r2SCAN meta-GGA gives fluorine-doped SnO2 (space group P42/mnm) with 3.12% of the oxygen substituted (1.7×10²¹ dopant atoms/cm³) (neutral dopants on a regular lattice, r2SCAN cell of the dopant-free crystal, SOC off) (remark: not checked against measurements) a Fermi-surface band velocity as a fraction of the undoped band's, corrected for folding by the dopant superlattice of 0.99, an unfolded spectral weight at the Fermi level of 98 %, a F character of the band at the Fermi surface of 1.1 % and a contribution of the replaced host atom to the band at the Fermi surface before doping of 1.5 %.